Sr$_2$TiNbO$_6$ (space group P4/mmm, no. 123) by GGA-PBE → electronic density of states near the Fermi level (within about 0.4 eV) 0.204 states/eV per atom
Fe$_8$CN (space group Fm$\bar{3}$m, no. 225) by r²SCAN+rVV10 → electronic density of states near the Fermi level (within about 0.4 eV) 0.723 states/eV per atom, spin polarization ratio near the Fermi energy -61.19 %, maximum spin magnetic moment on a single atom 3.098 μ_B
NiPtAl$_{14}$ (space group Cmmm, no. 65) by GGA-PBEsol → average distance between Pt and its 12 nearest neighbours 2.754 Å
TiPt$_2$S$_2$Se$_4$ (space group Cm, no. 8), two-dimensional crystal, 2 layers thick by rev-vdW-DF2 (remark: doubtful) → E$_{vac}$ − E$_{VBM}$ 5.67 eV
B2 BeCo by GGA-PBE → electronic density of states near the Fermi level (within about 0.4 eV) 0.921 states/eV per atom, spin polarization ratio near the Fermi energy -38.48 %, maximum spin magnetic moment on a single atom 0.367 μ_B
Ba4Zn2BiSb3 (space group Cm) by GGA-PBE (remark: doubtful: the gap is so narrow that the bands may be inverted) → hole conductivity effective mass (directional harmonic mean) 0.230 m₀
ZnS (space group Cm, no. 8), substitutional P impurity at the S site (site 4 of 5), 1-in-15 replacement by vdW-DF-cx (remark: doubtful: it includes the strain energy of another functional's geometry) → substitution energy E$_{sub}$ 2.70 eV
SnGe$_5$ (space group Imm2, no. 44), (010)-oriented surface, d$_{slab}$ = 18.5 Å, hydrogen termination by GGA-PBEsol → surface formation energy with respect to the bulk and H$_2$ molecules 0.385 J m-2
GaInO$_3$ (space group R$\bar{3}$, no. 148), (0001)-oriented surface, d$_{slab}$ = 18.8 Å by PBE0@PBE → theoretical E$_{gap}$ 4.03 eV [experimental value: bulk GaInO3 (β-Ga2O3 type, C2/m): band gap 3.3 eV (approximate)]
CuAl2-type AgIn$_2$, (101)-oriented surface, d$_{slab}$ = 13.4 Å by PW91 (remark: doubtful: it includes the strain energy of another functional's geometry) → E$_{surf}$ 0.44 J m-2
Fe$_2$CoNi (space group P4/mmm, no. 123), substitutional Li impurity at the Ni site, 12.5% Li doping by LDA → electronic density of states near the Fermi level (within about 0.4 eV) 1.181 states/eV per atom, spin polarization ratio near the Fermi energy -53.92 %, cell spin magnetic moment 58.37 μ_B, maximum spin magnetic moment on a single atom 2.525 μ_B
TaNb3N4 (space group Imm2), (100) surface, 7.4 Å film by r²SCAN → workfunction 3.99 eV
Ni2GeSi (space group Pmc21), (010) surface, 11.3 Å film by GGA-PBEsol → mean nearest-neighbour distance 2.282 Å, slab thickness between the outermost nuclei 9.871 Å, separation of the closest pair of atoms 2.214 Å
hcp Li, (0001)-oriented surface, d$_{slab}$ = 5.1 Å by GGA-PBE → E$_{surf}$ 0.51 J m-2
Sb4S3Se3 (space group Pm) by LDA → ΔH$_f$ -0.27 eV/atom
NaLiCr$_2$F$_8$ (space group Immm, no. 71) by GGA-PBEsol → B$_0$ 48 GPa